First-principles data

* CaBaSi4 in P-3m1: DFT-PBEsol single-crystal elastic constant C33 69.79 GPa, single-crystal elastic constant C44 48.64 GPa, direction-averaged Drude plasma frequency 3.720 eV, ω_p (basal plane) 4.096 eV, Drude ħω_p (c-axis component) 2.822 eV, direction-averaged ρλ 25.05 10⁻¹⁶ Ω m²
* V4GeSiN2 in P-6m2: DFT-PBEsol single-crystal elastic constant C33 343.1 GPa, single-crystal elastic constant C44 141.7 GPa, isotropic Poisson ratio (VRH) 0.298, aggregate compressional wave velocity V_P 7.506 km s⁻¹, aggregate shear-wave velocity V_S 4.027 km s⁻¹, θ_D from elastic constants 599.6 K
* CuNiTiSi2 in I-4m2: DFT-HSE06 single-crystal elastic constant C33 293.0 GPa, single-crystal elastic constant C44 79.95 GPa, isotropic Poisson ratio (VRH) 0.319, aggregate compressional wave velocity V_P 6.702 km s⁻¹, aggregate shear-wave velocity V_S 3.453 km s⁻¹, θ_D from elastic constants 489.6 K
* RhTiSi in P63/mmc: DFT-PBEsol single-crystal elastic constant C33 269.6 GPa, single-crystal elastic constant C44 41.12 GPa, direction-averaged Drude plasma frequency 5.808 eV, ω_p (basal plane) 4.240 eV, Drude ħω_p (c-axis component) 8.077 eV, direction-averaged ρλ 7.898 10⁻¹⁶ Ω m²
* T2-Al2MgC2 in P-3m1: DFT-PBEsol single-crystal elastic constant C33 229.5 GPa, single-crystal elastic constant C44 89.89 GPa, isotropic Poisson ratio (VRH) 0.221, aggregate compressional wave velocity V_P 9.441 km s⁻¹, aggregate shear-wave velocity V_S 5.648 km s⁻¹, θ_D from elastic constants 827.0 K
* Au2LaSrP2 in P-3m1: DFT-PBEsol single-crystal elastic constant C33 110.6 GPa, single-crystal elastic constant C44 39.00 GPa, isotropic Poisson ratio (VRH) 0.276, aggregate compressional wave velocity V_P 4.142 km s⁻¹, aggregate shear-wave velocity V_S 2.303 km s⁻¹, θ_D from elastic constants 271.9 K
* CoMnLaP2 in I-4m2: DFT-r2SCAN single-crystal elastic constant C33 138.5 GPa, single-crystal elastic constant C44 75.58 GPa, isotropic Poisson ratio (VRH) 0.246, aggregate compressional wave velocity V_P 5.979 km s⁻¹, aggregate shear-wave velocity V_S 3.469 km s⁻¹, θ_D from elastic constants 454.9 K
* La2AsO2 in I4/mmm: DFT-PBEsol single-crystal elastic constant C33 108.6 GPa, single-crystal elastic constant C44 16.59 GPa, isotropic Poisson ratio (VRH) 0.315, aggregate compressional wave velocity V_P 4.184 km s⁻¹, aggregate shear-wave velocity V_S 2.176 km s⁻¹, θ_D from elastic constants 263.8 K